Computed values

compound & space group & system & theory & remark & result & measured \\
\hline
Fe5Ag3PtNi & Pmm2, #25 & - & PET-OMat-S (machine-learned potential) & - & Θ_D (elastic) 243.6 K & - \\
Cr2Mn & - & (0001) film, about 12 Å thick ({111} on the underlying cubic axes) & HSE06 hybrid DFT & - & electronic density of states near the Fermi level (within about 0.2 eV) 0.543 states/eV per atom & - \\
(110)-oriented RuIr4 surface & I4/m, #87 & 12.8 Å thick & SCAN+rVV10 & - & E_vac − E_F 5.2 eV & - \\
Ti3Bi & I4/mcm, #140 & - & r2SCAN+D3(BJ)+SOC & - & electronic density of states near the Fermi level (within about 0.4 eV) 1.000 states/eV per atom & - \\
Ta2Si & I4/mcm, #140 & Ta-site Mg, 1-in-16 replacement & DFT (PBEsol) & - & electronic density of states near the Fermi level (within about 0.4 eV) 0.567 states/eV per atom & - \\
Ta5B2Ge & I4/mcm & - & HSEsol & - & electronic density of states near the Fermi level (within about 0.4 eV) 0.256 states/eV per atom & - \\
Y4FeGa12 & Im-3m, #229 & - & PBEsol+DMFT & - & largest local d moment surviving at long times in the paramagnet 1.115 Bohr magnetons; largest instantaneous d-shell moment m_inst 1.988 Bohr magnetons & - \\
ZrTiSi & - & (001) film, ≈7-Å-thick layer, indices in the ordered crystal's lattice basis & HSE06 hybrid DFT & - & E_vac − E_F 3.2 eV & - \\
orthorhombic perovskite BaTiO3 & - & Ba-site Cs, 1-in-8 replacement & TM & - & calculated largest gap near E_F 2.534 eV; calculated HOMO-LUMO energy gap ΔE_HL 0.000 eV & undoped BaTiO3 (tetragonal, P4mm): band gap = 3.2 eV (approximate) \\
(100)-oriented Hf5C4N surface & C2/m, #12 & 9.4 Å thick & DFT (PBEsol) & - & surface formation energy 4.3 J m⁻² & - \\
(100)-oriented Ba2AgSbO6 surface & I4/m, #87 & 11.2 Å thick & DFT (PBEsol) & - & surface formation energy 1.0 J m⁻² & - \\
orthorhombic perovskite ZnGeO3 & - & Ge-site Ru, 1-in-8 replacement & r2SCAN+D3(BJ)-ATM & - & substitution energy 2.5 eV & - \\
(100)-oriented NbZnGa surface & P4/nmm, #129 & 9.2 Å thick & r2SCAN+SOC & - & surface formation energy 2.1 J m⁻² & - \\
Mn4GaAl5 & C2/m, #12 & - & HSE06 hybrid DFT & doubtful: it includes the strain energy of another functional's geometry & formation enthalpy -0.1 eV atom⁻¹ & - \\
Ba4Ni & Fdd2, #43 & neutral Ba vacancy (13-fold site), Ni-rich environment, 30 atoms per supercell & r2SCAN meta-GGA & - & E_form 1.3 eV & - \\
Cd2Hg2Zn4Se5S3 & Pm, #6 & - & Stillinger-Weber (force field) & - & volume 24 Å^3/atom & - \\
ZnGePAs & I212121, #24 & Ge-site B, 1-in-8 replacement & r2SCAN+D3(BJ) & - & substitution energy 1.0 eV & - \\
(001)-oriented LaPtGe2 surface & Cmcm, #63 & 6.6 Å thick & HISS & - & calculated band gap E_g 0.0 eV & - \\
(100)-oriented KNaMoO2F4 surface & P4/nmm, #129 & 12.0 Å thick & HSE06 hybrid DFT & doubtful: the cells may differ in a second way, such as a distortion that only some of them made, so their differences needn't come from the stated change & surface formation energy 0.0 J m⁻² & - \\
Sr2ZnPAs & Cmc21, #36 & - & PET-OMat-S (machine-learned potential) & - & bulk modulus B 44 GPa & - \\
Y3Sc2Al3O12 & Ia-3d & neutral Sc-on-Al antisite, 80-atom cell & HSE06 hybrid DFT & - & average outward displacement of the defect's nearest neighbors 0.173 Å; largest displacement magnitude among host-lattice atoms 0.191 Å & - \\
MoSeTe & Pnnm, #58 & sheet, 1-layer & DFT-LDA & doubtful: it includes the strain energy of another functional's geometry & formation enthalpy -0.4 eV atom⁻¹ & - \\
LiZrSe2 & - & (11-20) film, about 11 Å thick, with S for the outermost Se & vdW-DF-C09 & - & electronic density of states near the Fermi level (within about 0.2 eV) 0.375 states/eV per atom & - \\
D019 WCo3 & P63/mmc, #194 & W-site As, 1-in-6 replacement & SevenNet-l3i5 (machine-learned potential) & - & substitution energy 0.7 eV & - \\
Cu8Al3 & C2/m & (100) surface, 4.0 Å film & DFT (PBEsol) & - & E_vac − E_F 4.5 eV & - \\
Mg3Pb5S7Se & Cm & - & HSE06 hybrid DFT & - & calculated largest gap near E_F 0.451 eV; calculated HOMO-LUMO energy gap ΔE_HL 0.451 eV & - \\
Ca2MgCu4Si3 & C222 & La substituting for Ca, 1 in 6 & r2SCAN meta-GGA & - & electronic density of states near the Fermi level (within about 0.4 eV) 0.397 states/eV per atom & - \\
CoNi2 & Immm & (001) surface, 11.0 Å film & HSE06 hybrid DFT & doubtful: the cells may be in different spin or electronic states, so their differences needn't come from the stated change & E_vac − E_F 4.1 eV & - \\
CoNi2RuCu3 & Imm2, #44 & - & r2SCAN meta-GGA & - & formation enthalpy 0.2 eV atom⁻¹ & - \\
Na4La2TcReN8 & C2, #5 & - & DFT (PBEsol) & - & onset of the high-absorption region (α ≥ 10/μm) 2.079 eV; R at 589 nm 30.28 %; refractive index at a wavelength of 589 nm 3.361; imaginary refractive index (589 nm) 0.514; refractive index at a wavelength of 193 nm 1.948; imaginary refractive index (193 nm) 1.716 & - \\
H2MnP2O7 & C2/c & Si substituting for P, 1 in 8 & DD-r2SCANH & - & calculated HOMO-LUMO energy gap ΔE_HL 3.554 eV; total magnetic moment per cell 19 Bohr magnetons; highest spin moment of any atom 4.420 Bohr magnetons & - \\
Fr2Te3 & Cmc21, #36 & - & DFT (PBEsol) & - & volume 44 Å^3/atom & - \\